Simulation summary

According to PET-OMat-S (machine-learned potential), titanium(IV) oxide in P6222, hexagonal ((10-10) in-plane biaxial strain of +2%, no out-of-plane cell relaxation) has an energy relative to the unstrained cell of 8.331 meV/atom and a mean in-plane stress, positive in tension of 3.264 GPa.

According to SevenNet-l3i5 (machine-learned potential), Zn3CdO4 in Cm, monoclinic (+1.5% equibiaxial strain in (001)) has an energy relative to the unstrained cell of 2.713 meV/atom and a mean in-plane stress, positive in tension of 2.167 GPa.

According to PET-OMat-S (machine-learned potential), Cr2HfTiN4 in P2/m (+2.4% shear strain between [100] and [010]) has an energy relative to the unstrained cell of 2.319 meV/atom and a shear stress of 3.169 GPa.

At the DFT (PBE) level, a 2D sheet of SnGeSb4Te8 (in-plane uniaxial ε = +1.6%, ⊥ shortest lattice translation, other dimensions kept constant) shows an energy relative to the unstrained cell of 1.377 meV/atom and a uniaxial stress, positive in tension of 1.224 N/m.

According to PET-OMAD-S (machine-learned potential), K2NiF4-type ZrBa2S4 ((001) in-plane biaxial strain of +1%, no out-of-plane cell relaxation) has an energy relative to the unstrained cell of 2.409 meV/atom and a mean in-plane stress, positive in tension of 1.383 GPa.

According to PET-OMat-S (machine-learned potential), PbIn2P2 in Cmcm, orthorhombic (under uniaxial strain of +1.6% in the [100] direction, other dimensions fixed) has an energy relative to the unstrained cell of 1.947 meV/atom and a uniaxial stress, positive in tension of 1.466 GPa.

At the SCAN level, SnSiO4 in Cmmm (-3% biaxial strain in the (001) plane) shows an energy relative to the unstrained cell of 28.34 meV/atom and a mean in-plane stress, positive in tension of -15.63 GPa.

According to EAM (force field), NiCo4Fe5 in Cmmm, orthorhombic ((001) in-plane biaxial strain of +2.4%, no out-of-plane cell relaxation) has an energy relative to the unstrained cell of 14.33 meV/atom and a mean in-plane stress, positive in tension of 8.056 GPa.

According to EAM (force field), TiMoAl6 in P4/mmm (-3.6% biaxial strain in the (001) plane, other dimensions held) (remark: doubtful: it relaxed to a cell whose proportions differ from the given one's by over 8%) has an energy relative to the unstrained cell of 22.90 meV/atom and a mean in-plane stress, positive in tension of -7.606 GPa.

According to SevenNet-l3i5 (machine-learned potential), Nb2CN in R-3m, rhombohedral ((0001) in-plane biaxial strain of +3.6%, no out-of-plane cell relaxation) has an energy relative to the unstrained cell of 51.51 meV/atom and a mean in-plane stress, positive in tension of 18.91 GPa.

According to SevenNet-0 (machine-learned potential), Sn2CuAg5 in Pm, monoclinic (under uniaxial strain of +3% in the [100] direction, other dimensions fixed) has an energy relative to the unstrained cell of 4.241 meV/atom and a uniaxial stress, positive in tension of 2.293 GPa.

At the MACE-MPA-0 (machine-learned potential) level, a sheet of Fe2STe (+4.8% uniaxial strain in its plane, at right angles to a shortest lattice vector) shows an energy relative to the unstrained cell of 8.019 meV/atom and a uniaxial stress, positive in tension of 1.567 N/m.

At the PET-OMat-S (machine-learned potential) level, ScAlO3 in R32 (+2.4% uniaxial strain along [0001]) shows an energy relative to the unstrained cell of 4.739 meV/atom and a uniaxial stress, positive in tension of 6.176 GPa.

According to DFT (PBE), Pb2ZrTiO6 in Pmm2 (+1.5% biaxial strain in the (010) plane) has an energy relative to the unstrained cell of 2.312 meV/atom and a mean in-plane stress, positive in tension of 1.867 GPa.

At the EAM (force field) level, PtPd2Fe in Pmmm, orthorhombic (under uniaxial strain of +1.6% in the [010] direction, other dimensions fixed) shows an energy relative to the unstrained cell of 3.159 meV/atom and a uniaxial stress, positive in tension of 4.507 GPa.

According to r2SCAN meta-GGA, AlBN2 in P-4m2 (-3.6% biaxial strain in the (001) plane) has an energy relative to the unstrained cell of 37.51 meV/atom and a mean in-plane stress, positive in tension of -21.52 GPa.